crystal  space group  case  theory  remark  result  expt.
GaAl3(AsO4)4  I-4  -  r2SCAN  -  energy of formation -2.0 eV per atom  -
GaSb containing 10^17.4 Cd atoms/cm³, grown at 400 °C and anion richness 0.5 (0 = anion-poor, 1 = anion-rich)  -  -  VASP (PBEsol with hybrid band edges)  in holes, at the solubility limit  log10 of the doping limit per cm³ 19.14  -
NaCeNTe  P4/nmm  -  r²SCAN+rVV10  -  net moment 0.0 μB per atom  -
PbAlF5  C2/c  -  DD-r²SCANH with spin-orbit coupling  -  excess of the least direct gap over the band gap by DD-r2SCANH 0.05 eV  -
NdRh₂Ge₂  I4/mmm  (001) slab  RPBE  -  adsorption energy of C by RPBE 3.47 eV  -
La2Os2Cl  P-6m2  -  r2SCAN  -  volume 27 Å³ per atom  -
GdNiAs  P-6m2  -  r2SCAN  -  net moment 2.4 μB per atom  -
TiP₂  I4/mcm  (110) slab  the study of adsorption in BEEF-vdW (on RPBE's structures)  -  spread of the adsorption energy of H over BEEF-vdW's ensemble 0.05 eV; spread of the adsorption energy of OH over BEEF-vdW's ensemble 0.23 eV; spread of the adsorption energy of H less that of OH over BEEF-vdW's ensemble 0.21 eV  -
Cs₂Cu₂ZrTe₄  C222  -  r2SCAN  -  density 5.37 g/cm³; energy above competing phases -13 meV/atom; cohesive energy 3.58 eV/atom  -
MoTe₂–MoSe₂ alloy (15% MoSe₂) doped with Nb to 10^19.4 cm⁻³ and grown at 675 °C at anion share 0.1  -  -  VASP (PBEsol)  in holes, at the solubility limit  log10 of the doping limit per cm³ 21.02  -
tetragonal LiBO₂  -  -  r2SCAN  -  energy of formation -2.6 eV per atom  LiBO2 (P21/c): formation enthalpy -1032.2 kJ/mol (298.15 K)
CuI–CuBr alloy (20% CuBr) doped with Li to 10^15 cm⁻³ and grown at 350 °C at anion share 0.72  -  -  VASP (PBEsol with hybrid band edges)  -  log10 of the holes per cm³ 18.80; acceptor level 0.167 eV  -